DFT results

Co(CO)3(NO)/Si(100)-(2×1) with OH and H on opposite ends of each dimer and every OH on the same side of the row, coverage 0.85 per nm², reacted: CoC3HNO4 (with H from the surface, on Si) by ωB97M-V//r2SCAN+rVV10 (remark: not checked against measurements; other products may be lower) → adsorption energy with surface reaction, referenced to the gas-phase molecule (exothermic negative) -2.48 eV
hexafluorobutadiene adsorbed on α-cristobalite SiO2(101) with 2.4 OSiMe3 and 2.4 OH per nm², coverage 0.61 per nm², reacted: C5H3F6 (with CH3 from the surface, on Si) by r2SCAN+rVV10 (remark: not checked against measurements; one of several forms of this termination; other products may be lower) → adsorption energy with surface reaction, referenced to the gas-phase molecule (exothermic negative) -1.52 eV